{"formula": "C14H42CdN4O16", "sg": "C2", "xc": "r²SCAN+rVV10", "elastic stiffness C44 [GPa]": 6.7, "elastic stiffness C55 [GPa]": 5.1, "elastic stiffness C66 [GPa]": 13.0, "elastic stiffness C15 [GPa]": -5.2, "elastic stiffness C25 [GPa]": -3.5, "elastic stiffness C35 [GPa]": -1.2}
{"formula": "C10H5F3N4S", "sg": "P-1", "xc": "r²SCAN+rVV10", "elastic stiffness C45 [GPa]": -4.9, "elastic stiffness C46 [GPa]": -0.1, "elastic stiffness C56 [GPa]": 0.6}
{"formula": "Hf3RhN", "sg": "Cmcm", "xc": "DFT-r2SCAN", "elastic stiffness C11 [GPa]": 286, "elastic stiffness C12 [GPa]": 155, "elastic stiffness C13 [GPa]": 125, "elastic stiffness C22 [GPa]": 280, "elastic stiffness C23 [GPa]": 129, "elastic stiffness C33 [GPa]": 321}
{"formula": "LaMgAgZn", "sg": "F-43m", "xc": "DFT-r2SCAN", "elastic stiffness C11 [GPa]": 87.1, "elastic stiffness C12 [GPa]": 44.4, "elastic stiffness C44 [GPa]": 19.9}
{"formula": "Ba2Pd6InGe", "sg": "C2/m", "xc": "DFT-r2SCAN", "elastic stiffness C46 [GPa]": -10.2}
{"formula": "C2H3KN4O4", "sg": "P2_1/c", "xc": "r²SCAN+rVV10", "elastic stiffness C11 [GPa]": 66.7, "elastic stiffness C12 [GPa]": 15.7, "elastic stiffness C13 [GPa]": 18.2, "elastic stiffness C22 [GPa]": 28.5, "elastic stiffness C23 [GPa]": 18.1, "elastic stiffness C33 [GPa]": 28.7}
{"formula": "indium tribromide (InBr3)", "sg": "C2/m", "xc": "r²SCAN+rVV10", "elastic stiffness C46 [GPa]": -1.5}
{"formula": "YBiV2O8", "sg": "I-4m2", "xc": "DFT-r2SCAN", "elastic stiffness C11 [GPa]": 229, "elastic stiffness C12 [GPa]": 44.9, "elastic stiffness C13 [GPa]": 89.8, "elastic stiffness C33 [GPa]": 304, "elastic stiffness C44 [GPa]": 42.5, "elastic stiffness C66 [GPa]": 13.1}
{"formula": "Ca2MnSe3", "sg": "Cmcm", "xc": "r²SCAN+rVV10", "remark": "elastically unstable", "elastic stiffness C44 [GPa]": -2.2, "elastic stiffness C55 [GPa]": 28.0, "elastic stiffness C66 [GPa]": 29.5}
{"formula": "SrPdCu2Ga", "sg": "Imm2", "xc": "DFT-r2SCAN", "elastic stiffness C11 [GPa]": 111, "elastic stiffness C12 [GPa]": 46.4, "elastic stiffness C13 [GPa]": 72.9, "elastic stiffness C22 [GPa]": 109, "elastic stiffness C23 [GPa]": 77.5, "elastic stiffness C33 [GPa]": 107}
{"formula": "Ca2Cu2O5", "sg": "Pna2_1", "xc": "DFT-r2SCAN", "elastic stiffness C44 [GPa]": 22.2, "elastic stiffness C55 [GPa]": 63.8, "elastic stiffness C66 [GPa]": 26.1}
{"formula": "YSc3P3", "sg": "P2_13", "xc": "DFT-r2SCAN", "elastic stiffness C11 [GPa]": 175, "elastic stiffness C12 [GPa]": 58.7, "elastic stiffness C44 [GPa]": 32.6}
{"formula": "double perovskite LiLa2ReO6", "xc": "DFT-r2SCAN", "elastic stiffness C11 [GPa]": 198, "elastic stiffness C12 [GPa]": 89.0, "elastic stiffness C13 [GPa]": 79.3, "elastic stiffness C22 [GPa]": 117, "elastic stiffness C23 [GPa]": 72.1, "elastic stiffness C33 [GPa]": 198}
{"formula": "W3B", "sg": "Cmcm", "xc": "DFT-r2SCAN", "elastic stiffness C44 [GPa]": 129, "elastic stiffness C55 [GPa]": 212, "elastic stiffness C66 [GPa]": 166}
{"formula": "Ta6MnIn", "sg": "Pm-3", "xc": "DFT-r2SCAN", "elastic stiffness C11 [GPa]": 356, "elastic stiffness C12 [GPa]": 90.8, "elastic stiffness C44 [GPa]": 82.4}
{"formula": "Sc8C3NS4", "sg": "R-3m", "xc": "DFT-r2SCAN", "elastic stiffness C11 [GPa]": 273, "elastic stiffness C12 [GPa]": 73.8, "elastic stiffness C13 [GPa]": 68.3, "elastic stiffness C33 [GPa]": 265, "elastic stiffness C44 [GPa]": 105, "elastic stiffness C14 [GPa]": -8.9}
{"formula": "Sr2CaIn2Sb4", "sg": "C2/m", "xc": "r²SCAN+rVV10", "elastic stiffness C46 [GPa]": -1.6}
{"formula": "C18H20Li2O12", "sg": "P-1", "xc": "r²SCAN+rVV10", "elastic stiffness C11 [GPa]": 38.6, "elastic stiffness C12 [GPa]": 15.8, "elastic stiffness C13 [GPa]": 15.4, "elastic stiffness C22 [GPa]": 22.2, "elastic stiffness C23 [GPa]": 12.6, "elastic stiffness C33 [GPa]": 45.0}
{"formula": "BaSn3", "sg": "P6_3/mmc", "xc": "DFT-r2SCAN", "elastic stiffness C11 [GPa]": 52.0, "elastic stiffness C12 [GPa]": 24.7, "elastic stiffness C13 [GPa]": 21.4, "elastic stiffness C33 [GPa]": 57.3, "elastic stiffness C44 [GPa]": 16.8}
{"formula": "PtRhSe4", "sg": "P2/m", "xc": "r²SCAN+rVV10", "elastic stiffness C44 [GPa]": 52.4, "elastic stiffness C55 [GPa]": 23.1, "elastic stiffness C66 [GPa]": 23.8, "elastic stiffness C15 [GPa]": 0.3, "elastic stiffness C25 [GPa]": 8.5, "elastic stiffness C35 [GPa]": -7.0}
{"formula": "SrPdSn2", "sg": "Cmcm", "xc": "DFT-r2SCAN", "elastic stiffness C44 [GPa]": 13.7, "elastic stiffness C55 [GPa]": 48.2, "elastic stiffness C66 [GPa]": 14.9}
{"formula": "TlSrVS4", "sg": "P2_1/m", "xc": "r²SCAN+rVV10", "elastic stiffness C11 [GPa]": 39.9, "elastic stiffness C12 [GPa]": 14.9, "elastic stiffness C13 [GPa]": 21.8, "elastic stiffness C22 [GPa]": 49.6, "elastic stiffness C23 [GPa]": 15.1, "elastic stiffness C33 [GPa]": 42.4}
{"formula": "Pd4Zn3Al2", "sg": "C2/m", "xc": "DFT-r2SCAN", "elastic stiffness C46 [GPa]": -11.6}
{"formula": "GaCrF3", "sg": "P-1", "xc": "r²SCAN+U+rVV10", "elastic stiffness C45 [GPa]": -5.1, "elastic stiffness C46 [GPa]": -0.2, "elastic stiffness C56 [GPa]": 3.1}
{"formula": "Sr2Rh3Ge", "sg": "R-3m", "xc": "DFT-r2SCAN", "elastic stiffness C11 [GPa]": 182, "elastic stiffness C12 [GPa]": 64.2, "elastic stiffness C13 [GPa]": 74.0, "elastic stiffness C33 [GPa]": 190, "elastic stiffness C44 [GPa]": 30.8, "elastic stiffness C14 [GPa]": 1.7}
{"formula": "BaPd2Bi", "sg": "Pmmn", "xc": "r²SCAN+rVV10", "elastic stiffness C11 [GPa]": 108, "elastic stiffness C12 [GPa]": 23.3, "elastic stiffness C13 [GPa]": 39.0, "elastic stiffness C22 [GPa]": 70.5, "elastic stiffness C23 [GPa]": 35.8, "elastic stiffness C33 [GPa]": 72.1}
{"formula": "PtS2Cl2", "sg": "C2/m", "xc": "r²SCAN+rVV10", "elastic stiffness C44 [GPa]": 64.1, "elastic stiffness C55 [GPa]": 18.4, "elastic stiffness C66 [GPa]": 9.5, "elastic stiffness C15 [GPa]": 6.4, "elastic stiffness C25 [GPa]": -10.4, "elastic stiffness C35 [GPa]": -8.7}
{"formula": "Mg14AlBi", "sg": "Amm2", "xc": "DFT-r2SCAN", "elastic stiffness C11 [GPa]": 74.5, "elastic stiffness C12 [GPa]": 25.2, "elastic stiffness C13 [GPa]": 25.8, "elastic stiffness C22 [GPa]": 68.4, "elastic stiffness C23 [GPa]": 30.3, "elastic stiffness C33 [GPa]": 69.4}
{"formula": "Sr7ZrSi6O21", "sg": "R-3", "xc": "DFT-r2SCAN", "elastic stiffness C15 [GPa]": -5.2}
{"formula": "Zr2Rh2In3", "sg": "C2/m", "xc": "DFT-r2SCAN", "elastic stiffness C46 [GPa]": -6.0}
{"formula": "Y6GaTe3S2", "sg": "C2/m", "xc": "r²SCAN+rVV10", "elastic stiffness C44 [GPa]": 61.3, "elastic stiffness C55 [GPa]": 61.6, "elastic stiffness C66 [GPa]": 46.1, "elastic stiffness C15 [GPa]": -22.6, "elastic stiffness C25 [GPa]": 22.5, "elastic stiffness C35 [GPa]": 0.0}
{"formula": "Sr6MgW4O18", "sg": "P1", "xc": "r²SCAN+U", "elastic stiffness C11 [GPa]": 165, "elastic stiffness C12 [GPa]": 63.6, "elastic stiffness C13 [GPa]": 73.0, "elastic stiffness C22 [GPa]": 146, "elastic stiffness C23 [GPa]": 64.2, "elastic stiffness C33 [GPa]": 111}